MS1 predicts that a (001)-oriented film of Cu$_2$Pt (thickness of about 11 Å, with substitution of the outermost Cu by Ni) (remark: doubtful) has a work function of 5.18 eV.
PBEsol predicts that AgIn$_2$SbSe$_2$ (I$\bar{4}$m2, tetragonal) has a volume of 29.7 Å³ per atom.
HSE06 gives the (11$\bar{2}$0) facet of C$_4$Hf$_2$SiTi (P3m1, trigonal) (film thickness 6.8 Å) an ionization potential of 3.84 eV.
r²SCAN gives Nb3GaN (Cmcm) a formation energy of -0.81 eV per atom.
optB88-vdW predicts that neutral interstitial aluminum ($\mathrm{Al_{i}}$) in AlNbPd$_5$ (P4/mmm, tetragonal) (28-atom supercell) has a density of states within about 0.4 eV of the Fermi level of 0.623 states/eV per atom.
r²SCAN predicts that the (100) facet of Ag$_8$In$_3$ (C2/m, monoclinic) (film thickness 4.5 Å) has a surface energy of 0.94 J/m².
r²SCAN predicts that neutral interstitial oxygen ($\mathrm{O_{i}}$) in Ca$_3$CuIn$_3$Si$_2$ (P31m, trigonal) (27-atom supercell) has a density of states within about 0.4 eV of the Fermi level of 0.255 states/eV per atom.
HSE06 gives the (110) surface of TaW4Ir5 (P4/mmm) (5.9 Å film) a work function of 4.84 eV.
EAM (force field) gives the (100) surface of Ag7Cu2 (C2/m) (13.0 Å film) a surface energy of 1.13 J/m².
r²SCAN predicts that the (10$\bar{1}$1) facet of MgZr$_2$ (C2/m, monoclinic) (film thickness 10.9 Å) has a density of states within about 0.2 eV of the Fermi level of 0.924 states/eV per atom.
AM05 gives a neutral vacant palladium site ($\mathrm{Va_{Pd}}$) (site 2 of 3) in NiPd$_3$Si$_4$ (Pm, monoclinic) (32-atom supercell) a density of states within about 0.4 eV of the Fermi level of 0.299 states/eV per atom.
HSEsol predicts that the (100) facet of Ir$_2$Si (Pnma, orthorhombic) (film thickness 5.3 Å) has a calculated band gap of 0.00 eV.
r²SCAN predicts that Sc3Cu4Ge4 (Immm) has a density of states within about 0.4 eV of the Fermi level of 0.240 states/eV per atom.
LDA predicts that a sheet of HfTa2Te6 (C2/m) (1 layer) has a density of states within about 0.2 eV of the Fermi level of 0.673 states/eV per atom.
PBEsol gives a substitutional palladium impurity at the aluminum site ($\mathrm{Pd_{Al}}$) in γ′-AlPt$_3$ (with 6.25% palladium) a density of states within about 0.4 eV of the Fermi level of 0.660 states/eV per atom.
PET-MAD-S 1.6 (machine-learned potential) predicts that a substitutional palladium impurity at the zirconium site ($\mathrm{Pd_{Zr}}$) (4-fold site) in GeO$_8$Zr$_3$ (I$\bar{4}$2m, tetragonal) (sublattice concentration 1/12) has a substitution energy of 11.45 eV.